DFT results

Formula  Symmetry  Functional  Result
hexagonal Sn4Mn6YGe2  P6/mmm  r²SCAN+DMFT at 600 K with a fixed double counting, paramagnetic, with an assumed rate for phonons  DMFT resistivity in the paramagnetic state at 600 K 233 micro-ohm cm; paramagnetic-state thermoelectric power at 600 K from dynamical mean-field theory -5 uV/K
Ca$_2$Cu$_3$SbO$_6$  R$\bar{3}$c, rhombohedral  HSE06 with spin-orbit coupling  n-region electron density-of-states mass m$_{de}$ 0.76 mₑ; calculated minimum direct gap minus fundamental gap 0.00 eV
Mg$_3$Hg$_2$Se$_5$  C2, monoclinic  r²SCAN  high-frequency dielectric constant 5.96; lowest optical phonon frequency at Γ 30 cm^-1; highest phonon frequency at Γ with the non-analytical term correction 315 cm^-1
LaCoNiAs$_2$  I$\bar{4}$m2, tetragonal  r²SCAN  formation enthalpy -0.83 eV per atom